Computed values

the reaction Al(CH3CH(CH2)CH3)3* → Al(CH3CH(CH2)CH3)2* + CH3CH(CH2)CH3* on Al/Ni-terminated NiAl(110) precovered with 1.2 iPr-amd per nm², 1.64 nm² cell, iPr-amd: N,N'-diisopropylacetamidinate / RPBE//rev-vdW-DF2 (remark: getting through the layer probably has a higher barrier) / energy of the activated complex relative to the reactant in the gas phase: 2.93 eV
reaction Ru(Me-amd)2(CO)2* → Ru(CH3NC(CH3)NCH2)(Me-amd)(CO)2* + H* on Al-terminated RuAl(100) precovered with 2.5 CH3 per nm², 1.61 nm² cell, Me-amd: N,N'-dimethylacetamidinate / optB88-vdW//rev-vdW-DF2 (remark: the same calculation in rev-vdW-DF2 missed its lab check on clean surfaces' barriers; the barrier may be far too high, as the path may not begin at the reactant's lowest pose; any barrier to entering the layer is left out) / energy of the activated complex relative to the reactant in the gas phase: -1.40 eV
the reaction SiH3CH3* → SiH2CH3* + H* on Si-terminated tetragonal MoSi2(112) precovered with 16.9 Si per nm², 1.24 nm² cell / optB88-vdW//rev-vdW-DF2 (remark: the same calculation in rev-vdW-DF2 missed its lab check on clean surfaces' barriers; the layer has a lower arrangement that the search missed; the surface itself rearranges; counts from the reactant's rearranged layer) / energy of the activated complex relative to the reactant in the gas phase: -0.09 eV / coverage-induced shift of the transition-state energy from its clean-surface value, both relative to the gas phase: -0.17 eV
SiH$_2$I$_2$* → SiH$_2$I* + I* on Mo$_3$Si(110), Si-terminated, 3.7 N(CH$_3$)$_2$ nm⁻² precoverage, slab area 1.35 × 10⁻¹⁴ cm² per cell / RPBE//rev-vdW-DF2 (remark: the layer rearranges into a higher form than its reference, and a lower one may exist; the search may have missed a lower arrangement of the layer; any barrier to entering the layer is left out) / energy of the activated complex relative to the reactant in the gas phase: 0.57 eV
SiH$_4$* → SiH$_3$* + H* on NbSi$_2$(10$\bar{1}$2), Si-terminated, 7.8 CH$_3$ nm⁻² precoverage, slab area 1.53 × 10⁻¹⁴ cm² per cell / r2SCAN+rVV10//rev-vdW-DF2 (remark: the same calculation in rev-vdW-DF2 missed its lab check on clean surfaces' barriers; the surface itself rearranges; the layer rearranges into a higher form than its reference, and a lower one may exist; may include a further rebuilding of the surface; any barrier to entering the layer is left out) / energy of the activated complex relative to the reactant in the gas phase: -0.24 eV
the reaction SiClI3* → SiI3* + Cl* on Ni/Si-terminated NiSi(010) (axes b < a < c) / r2SCAN+rVV10//rev-vdW-DF2 (remark: the same calculation in rev-vdW-DF2 missed its lab check; it probably has a faster way to split; only an estimate, as no saddle converged; a reactant or product has no intact minimum) / energy of the activated complex relative to the reactant in the gas phase: -1.49 eV
reaction Cu(P(CH3)3)(Cp)* → Cu(cyclo[CCHCHCHCH])(P(CH3)3)* + H* on Al-terminated θ-CuAl2(001) precovered with 21.9 Cu per nm², slab area 1.83 × 10⁻¹⁴ cm² per cell / rev-vdW-DF2 (remark: this method missed its lab check on clean surfaces' barriers; the layer has a lower arrangement that the search missed; the surface itself rearranges; the layer is metastable) / energy of the activated complex relative to the reactant in the gas phase: -1.32 eV / coverage-induced shift of the transition-state energy from its clean-surface value, both relative to the gas phase: -0.60 eV
reaction HCOOH* → HCO* + OH* on Ir(111) precovered with 1.9 hfac per nm², 1.61 nm² cell, hfac: hexafluoroacetylacetonate / r2SCAN+rVV10//rev-vdW-DF2 (remark: the same calculation in rev-vdW-DF2 missed its lab check on clean surfaces' barriers; any barrier to entering the layer is left out) / energy of the activated complex relative to the reactant in the gas phase: -0.67 eV
surface step HF_ads → F_ads + H_ads on C54-TiSi$_2$(111) (Si-terminated) with 15.4 F per nm² preadsorbed, slab area 1.36 × 10⁻¹⁴ cm² per cell / optB88-vdW//rev-vdW-DF2 (remark: the same calculation in rev-vdW-DF2 missed its lab check on clean surfaces' barriers; the layer has a lower arrangement that the search missed; the surface itself rearranges; counts from the reactant's rearranged layer; may include a further rebuilding of the surface) / energy of the activated complex relative to the reactant in the gas phase: 0.23 eV / coverage-induced shift of the transition-state energy from its clean-surface value, both relative to the gas phase: 0.17 eV
dissociation of adsorbed Co(CO)$_3$(NO) into adsorbed Co(CO)$_3$ and NO on Si-terminated CoSi$_2$(111) with 8.1 preadsorbed H atoms per nm², slab area 1.12 × 10⁻¹⁴ cm² per cell / r2SCAN+rVV10//rev-vdW-DF2 (remark: the same calculation in rev-vdW-DF2 missed its lab check on clean surfaces' barriers; counts from the reactant's rearranged layer; the top may be too high, as its layer is in a higher form than the reactant's; any barrier to entering the layer is left out; DFT didn't follow the whole path) / energy of the activated complex relative to the reactant in the gas phase: -0.31 eV
the reaction Ru(dmbd)(CO)3* → Ru(CO)3* + dmbd* on Ru(0001) precovered with 7.5 NH per nm², 1.59 nm² cell, dmbd: 2,3-dimethylbutadiene / optB88-vdW//rev-vdW-DF2 (remark: the same calculation in rev-vdW-DF2 missed its lab check on clean surfaces' barriers; the layer has a lower arrangement that the search missed; a lower path may have been missed; only an estimate, as no saddle converged) / energy of the activated complex relative to the reactant in the gas phase: -1.66 eV
the reaction Rh(MeCp)(chd)* → Rh(MeCp)* + chd* on Rh(100), chd: 1,3-cyclohexadiene / rev-vdW-DF2 (remark: this method missed its lab check; the path may rise further; only an estimate, as no saddle converged) / energy of the activated complex relative to the reactant in the gas phase: -1.19 eV